Calculated properties

| formula | space group | case | functional | remark | result |
|---|---|---|---|---|---|
| Li2MgSiS4 | I-4, #82 | +1% (001) biaxial strain | PET-MAD-S 1.6 (machine-learned potential) | - | strain energy 0.494 meV atom⁻¹; average in-plane stress (tensile positive) 0.384 GPa |
| Lu2Br5 | P21/m, #11 | uniaxial [010] strain of +1.5% | r²SCAN+D3(BJ) | - | strain energy 1.305 meV atom⁻¹; uniaxial stress σ (positive in tension) 0.932 GPa |
| Cu2ZnGeSTe3 | Cm, #8 | -1.2% (001) biaxial strain | MACE-MPA-0 (machine-learned potential) | - | strain energy 1.317 meV atom⁻¹; average in-plane stress (tensile positive) -0.681 GPa |
| SnGeSi4C4 | Cm | -2.4% biaxial strain in the (010) plane | PET-OMAD-S (machine-learned potential) | - | strain energy 17.86 meV atom⁻¹; average in-plane stress (tensile positive) -9.264 GPa |
| Ge4Si7C | P3m1 | +1.5% biaxial strain in the (0001) plane | r²SCAN+SOC | - | strain energy 5.690 meV atom⁻¹; average in-plane stress (tensile positive) 3.067 GPa |
| Sc2Pd2Pb | P4/mbm, #127 | -1.5% (110) biaxial strain | r²SCAN | - | strain energy 4.063 meV atom⁻¹; average in-plane stress (tensile positive) -2.383 GPa |
| FePSe | P21/c, #14 | uniaxial [001] strain of -0.75% | r²SCAN | - | strain energy 0.931 meV atom⁻¹; uniaxial stress σ (positive in tension) -2.667 GPa |
| CaCdPH | P63mc, #186 | +1% (0001) biaxial strain | PET-OMat-S (machine-learned potential) | - | strain energy 1.223 meV atom⁻¹; average in-plane stress (tensile positive) 1.002 GPa |
| NbTe4 | P4/mcc | +0.75% biaxial strain in the (100) plane | r²SCAN | - | strain energy 0.759 meV atom⁻¹; average in-plane stress (tensile positive) 0.632 GPa |
| ScAg3As2O8 | C2/m, #12 | +1.6% (100) biaxial strain | r²SCAN | - | strain energy 2.267 meV atom⁻¹; average in-plane stress (tensile positive) 1.928 GPa |
| scheelite-type LuVO4 | - | -1.2% (110) biaxial strain | PBEsol | - | strain energy 2.355 meV atom⁻¹; average in-plane stress (tensile positive) -2.574 GPa |
| ε-FeSi | - | uniaxial [110] strain of +1.5% | PET-MAD-S 1.6+D3(BJ) (machine-learned potential) | - | strain energy 2.414 meV atom⁻¹; uniaxial stress σ (positive in tension) 4.967 GPa |
| CsLaSn2O6 | P4/mmm, #123 | uniaxial [001] strain of -1.5% | SevenNet-0 (machine-learned potential) | - | strain energy 2.164 meV atom⁻¹; uniaxial stress σ (positive in tension) -3.283 GPa |
| MnPt2Co3 | C2/m, #12 | uniaxial [010] strain of +1.5% | PET-OMat-S (machine-learned potential) | - | strain energy 1.692 meV atom⁻¹; uniaxial stress σ (positive in tension) 3.025 GPa |
| Ca2ZnSb2 | C2/m, #12 | +2% (010) biaxial strain | MACE-MPA-0 (machine-learned potential) | - | strain energy 4.749 meV atom⁻¹; average in-plane stress (tensile positive) 1.329 GPa |
| Ca3CuN2O | P4/mmm, #123 | uniaxial [001] strain of +1% | SevenNet-l3i5 (machine-learned potential) | - | strain energy 0.653 meV atom⁻¹; uniaxial stress σ (positive in tension) 1.331 GPa |
| Sc2ZnSb4 | P-4m2 | -1.6% biaxial strain in the (001) plane | r²SCAN | doubtful | strain energy 5.556 meV atom⁻¹ |
| TiNb3CN3 | R3m, #160 | -4.5% (10-10) biaxial strain, out-of-plane dimension fixed | PET-MAD-S 1.6 (machine-learned potential) | - | strain energy 87.54 meV atom⁻¹; average in-plane stress (tensile positive) -32.90 GPa |
| α-Y2Si2O7 | - | uniaxial [001] strain of +0.5% | r²SCAN | - | strain energy 0.148 meV atom⁻¹; uniaxial stress σ (positive in tension) 0.789 GPa |
| ordered SnS0.75Te0.25 | Amm2, #38 | +0.8% (100) biaxial strain | mBEEF | - | strain energy 0.587 meV atom⁻¹; average in-plane stress (tensile positive) 0.505 GPa |
| In7P5As2 | I-4m2, #119 | +1.5% (100) biaxial strain | PET-OMAD-S (machine-learned potential) | - | strain energy 4.278 meV atom⁻¹; average in-plane stress (tensile positive) 1.734 GPa |
| Sr2Si3 | Cmcm | -1.2% biaxial strain in the (001) plane | PET-OMat-S (machine-learned potential) | - | strain energy 1.351 meV atom⁻¹; average in-plane stress (tensile positive) -0.729 GPa |
| CsLaSTe | R3m, #160 | -1.2% (0001) biaxial strain | r²SCAN | - | strain energy 2.312 meV atom⁻¹; average in-plane stress (tensile positive) -0.787 GPa |
| Sc4ZrN5 | I4/m, #87 | +1% (100) biaxial strain | PET-MAD-S 1.6 (machine-learned potential) | - | strain energy 3.308 meV atom⁻¹; average in-plane stress (tensile positive) 4.576 GPa |
| β-BBO (BaB2O4) | - | uniaxial [0001] strain of -1% | PET-OMat-S (machine-learned potential) | - | strain energy 0.172 meV atom⁻¹; uniaxial stress σ (positive in tension) -0.404 GPa |
| La6IrO12 | R-3, #148 | +2% (0001) biaxial strain | SevenNet-l3i5+D3(BJ) (machine-learned potential) | - | strain energy 7.577 meV atom⁻¹; average in-plane stress (tensile positive) 3.696 GPa |
| USi3 | Pm-3m, #221 | +1.5% (001) biaxial strain, out-of-plane dimension fixed | PET-OMat-S (machine-learned potential) | - | strain energy 5.985 meV atom⁻¹; average in-plane stress (tensile positive) 4.106 GPa |
| KUCuS3 | Cmcm, #63 | uniaxial [001] strain of +1% | CHGNet 0.3.0 (machine-learned potential) | - | strain energy 0.345 meV atom⁻¹; uniaxial stress σ (positive in tension) 0.491 GPa |
| CaFe2Si2 | I4/mmm, #139 | uniaxial [001] strain of -1% | PBEsol | - | strain energy 0.566 meV atom⁻¹; uniaxial stress σ (positive in tension) -0.744 GPa |
| InGa4P2As3 | Imm2, #44 | -4.5% (001) biaxial strain, out-of-plane dimension fixed | PET-OMAD-S (machine-learned potential) | - | strain energy 48.07 meV atom⁻¹; average in-plane stress (tensile positive) -8.382 GPa |
| orthorhombic CsPbBr3 | Pnma, #62 | uniaxial [001] strain of +2% | PBEsol | - | strain energy 0.743 meV atom⁻¹; uniaxial stress σ (positive in tension) 0.325 GPa |
| Ag5Se2Cl | C2/m, #12 | +1.6% (001) biaxial strain | PET-OMat-S (machine-learned potential) | - | strain energy 2.264 meV atom⁻¹; average in-plane stress (tensile positive) 1.054 GPa |